Calculated properties

- Ti5Si3 (pentatitanium trisilicide) in P63/mcm, substitutional vanadium on the Si site: RPBE on r2SCAN geometries (remark: not checked against measurements) solution energy of V relative to bulk V and bulk Si 2.85 eV
- TiRu in Pm-3m, Cl_{i}, most favorable position, Cl surrounded by 2 Ru and 4 Ti atoms, with respect to Cl in gaseous Cl2: RPBE on rescaled r2SCAN geometries (remark: not checked against measurements) heat of solution without zero-point correction 5.13 eV, zero-point-corrected dissolution energy (zero-point term from r²SCAN) 5.19 eV
- Ag_i in amorphous Si3N4, in charge state +2, EF = (E_VBM + E_CBM)/2, averaged over the most favourable site per cell: HSE06 on r2SCAN geometries (remark: not checked against measurements; a learned potential made the glass; charge or spin leaves the guest in some cells; the guest binds to a flaw of the glass in some cells) solution energy (atomic Ag reference) 1.11 eV
- AlTi2N in P63/mmc, Mg_{i}: r2SCAN (remark: not checked against measurements; it pushes an atom of Al off its site) solution energy of Mg relative to bulk Mg 3.25 eV
- AuAl2 (purple plague) in Fm-3m, W_{Au}, Δμi ≤ 0 and vacancy E_f ≥ 0 as the only bounds on the rich limits, no limits from other compounds: PBEsol on r2SCAN geometries (remark: not checked against measurements) defect formation energy of dissolved W, Au-rich chemical potentials, bulk W reference 3.69 eV, defect formation energy of dissolved W, Al-rich chemical potentials, bulk W reference 2.34 eV
- ZrC in Fm-3m, Bi on Zr's site, rich limits set by the pure elements or spontaneous vacancies, ignoring other compounds: r2SCAN (remark: not checked against measurements) defect formation energy of dissolved Bi, Zr-rich chemical potentials, bulk Bi reference 7.01 eV, defect formation energy of dissolved Bi, C-rich chemical potentials, bulk Bi reference 5.86 eV
- TiTaN2 in I41/amd, Ge on Ta's site, an ordered alloy: RPBE on r2SCAN geometries (remark: not checked against measurements) solution energy of Ge relative to bulk Ge and bulk Ta 3.73 eV
- single Ag atom inserted into an amorphous SiCN:H network with 39 at.% H, in charge state +2, EF = (E_VBM + E_CBM)/2, averaged over the most favourable site per cell: DD-PBE0 on r2SCAN geometries (remark: not checked against measurements; the glass is a bond-switching model; charge or spin leaves the guest in some cells; this method may prefer other sites) solution energy (atomic Ag reference) 2.07 eV
- MoC in P-6m2, Pt on C's site: RPBE on r2SCAN geometries (remark: not checked against measurements) solution energy of Pt relative to bulk Pt and diamond 6.74 eV
- an extra Ru atom in amorphous SrTiO3, charge 0, mean over cells' lowest sites: DD-PBE0 on r2SCAN geometries (remark: not checked against measurements; a learned potential made the glass) solution energy (atomic Ru reference) -2.78 eV
- CoSi2 (cobalt disilicide) in Fm-3m, bound H–vacancy pair, with the vacancy on the Co site,, H coordination: 2 Si, incl. E_f(V_Co) vs. elemental Co, H source: H2 gas: RPBE on rescaled r2SCAN geometries (remark: not checked against measurements) heat of solution without zero-point correction 2.70 eV, zero-point-corrected dissolution energy (zero-point term from r²SCAN) 2.73 eV
- Ta4N3 in I4/mmm, interstitial Mo, vacancy-ordered rock-salt structure: RPBE on r2SCAN geometries (remark: not checked against measurements) solution energy of Mo relative to bulk Mo 7.89 eV
- TaN in P-6m2, Na on Ta's site: r2SCAN (remark: not checked against measurements; a structure wasn't relaxed in its final electronic state) solution energy of Na relative to bulk Na and bulk Ta 3.68 eV
- Os in P63/mmc, Zn on Os's site: optB86b-vdW on r2SCAN geometries (remark: not checked against measurements) solution energy of Zn relative to bulk Zn 1.18 eV
- RuSi (ruthenium monosilicide) in Pm-3m, Cd_{Si}: RPBE on r2SCAN geometries (remark: not checked against measurements; may not be converged with the cell's size) solution energy of Cd relative to bulk Cd and bulk Si 2.16 eV
- Sn_i in amorphous La2O3, in charge state +3, EF = (E_VBM + E_CBM)/2, averaged over the most favourable site per cell: DD-PBE0 on r2SCAN geometries (remark: not checked against measurements; a learned potential made the glass; the glass settled further in some cells; this method may prefer other sites) solution energy (atomic Sn reference) -2.80 eV
- ZrB2 (zirconium diboride) in P6/mmm, Cl_{i}, lowest-energy site, Cl coordinated by 2 B, Cl from HCl with H2 released: r2SCAN+rVV10 on rescaled r2SCAN geometries (remark: not checked against measurements) heat of solution without zero-point correction 11.86 eV, zero-point-corrected dissolution energy (zero-point term from r²SCAN) 11.91 eV
- TiAl3 (titanium trialuminide) in I4/mmm, Nb_{Al}, most stable of the symmetry-inequivalent sites: r2SCAN (remark: not checked against measurements) solution energy of Nb relative to bulk Nb and bulk Al 0.52 eV
- AlTa2C in P63/mmc, Li_{Al}: RPBE on r2SCAN geometries (remark: not checked against measurements) solution energy of Li relative to bulk Li and bulk Al 1.08 eV
- Ti2CN in I41/amd, bound Cl–vacancy pair, with the vacancy on the C site,, Cl among 6 Ti, 5 N and 7 C, with one N atom shifted from its lattice site to one of C, including vacancy formation, Cl obtained from HCl, H2 released, removed C referred to pure C: r2SCAN+rVV10 on rescaled r2SCAN geometries (remark: not checked against measurements) heat of solution without zero-point correction 2.60 eV, zero-point-corrected dissolution energy (zero-point term from r²SCAN) 2.62 eV
- HfB2 in P6/mmm, Os on B's site, rich limits set by the pure elements or spontaneous vacancies, ignoring other compounds: RPBE on r2SCAN geometries (remark: not checked against measurements; may not be converged with the cell's size) defect formation energy of dissolved Os, Hf-rich chemical potentials, bulk Os reference 5.12 eV, defect formation energy of dissolved Os, B-rich chemical potentials, bulk Os reference 6.58 eV
- OsAl in Pm-3m, Ir on Al's site, rich limits set by the pure elements or spontaneous vacancies, ignoring other compounds: PBEsol on r2SCAN geometries (remark: not checked against measurements) defect formation energy of dissolved Ir, Os-rich chemical potentials, bulk Ir reference 1.36 eV, defect formation energy of dissolved Ir, Al-rich chemical potentials, bulk Ir reference 2.06 eV
- V2AlC in P63/mmc, interstitial Sn: r2SCAN (remark: not checked against measurements; it pushes an atom of Al off its site) solution energy of Sn relative to bulk Sn 4.25 eV
- Au_i in amorphous Ni50Ta50, relaxed from the largest voids, site-averaged: RPBE on r2SCAN geometries (remark: not checked against measurements; a learned potential made the glass) E_sol (ref. bulk Au) 0.47 eV
- AlSc in Pm-3m, La_{Al}: optB86b-vdW on r2SCAN geometries (remark: not checked against measurements; may not be converged with the cell's size) solution energy of La relative to bulk La and bulk Al 2.61 eV
- Nb_i in amorphous Ru80P20, relaxed from the largest voids, site-averaged: r2SCAN (remark: not checked against measurements; a learned potential made the glass) E_sol (ref. bulk Nb) -0.37 eV
- Ge_i in amorphous Cu50Ta50, relaxed from the largest voids, site-averaged: RPBE on r2SCAN geometries (remark: not checked against measurements; a learned potential made the glass) E_sol (ref. bulk Ge) -0.13 eV, E_sol at the TS of the minimum-barrier hop (vs. bulk Ge) 0.62 eV
- NiSi2 (nickel disilicide) in Fm-3m, Ru_{Si}, Δμi ≤ 0 and vacancy E_f ≥ 0 as the only bounds on the rich limits, no limits from other compounds: r2SCAN (remark: not checked against measurements) defect formation energy of dissolved Ru, Ni-rich chemical potentials, bulk Ru reference -0.51 eV, defect formation energy of dissolved Ru, Si-rich chemical potentials, bulk Ru reference -0.34 eV
- Nb2N (diniobium nitride) in P-31m, bound C–vacancy pair, with the vacancy on the Nb site,, C adjacent to 5 Nb and 2 N, including the cost of creating the vacancy, diamond as C source, elemental reservoir for the removed Nb: RPBE on rescaled r2SCAN geometries (remark: not checked against measurements; a site further from the vacancy may bind it more) heat of solution without zero-point correction 2.23 eV
- PtAl2 (platinum dialuminide) in Fm-3m, Au_{Al}: PBEsol on r2SCAN geometries (remark: not checked against measurements) solution energy of Au relative to bulk Au and bulk Al 1.30 eV
- TiSi2 (titanium disilicide) in Cmcm, Mg_{i}: RPBE on r2SCAN geometries (remark: not checked against measurements; it pushes an atom of Si off its site) solution energy of Mg relative to bulk Mg 4.63 eV
- Ta2C (tantalum hemicarbide) in P-3m1, Ti_{Ta}, Δμi ≤ 0 and vacancy E_f ≥ 0 as the only bounds on the rich limits, no limits from other compounds: optB86b-vdW on r2SCAN geometries (remark: not checked against measurements) defect formation energy of dissolved Ti, Ta-rich chemical potentials, bulk Ti reference -0.15 eV, defect formation energy of dissolved Ti, C-rich chemical potentials, bulk Ti reference -1.15 eV